Crystal; Space group; Theory; Width of hyperbolic range [eV]; Mean interband ε2 from 800 to 2500 nm
La4Rh2Au; I-42d; DFT (r2SCAN); 0.00; 41
PdInBi; Cmcm; r2SCAN+rVV10; 0.00; 33